Computed values

[HSE06 (partly with r2SCAN force constants) + T-matrix and Boltzmann transport] 3C-SiC, substitutional Al impurity at the C site, defect conc. 1E20/cm3, q = +1, 2 unpaired e⁻, excl. free-carrier scattering (remark: the same calculation in r2SCAN missed its lab check on dopants that give free carriers; leaves out scattering by the defect's spin or reorientation; may not be converged in the phonon mesh; rough, as its electronic state depends on the k-points): lattice thermal conductivity κ_L at 300 K in the mass-only approximation for defect scattering = 458 W/m·K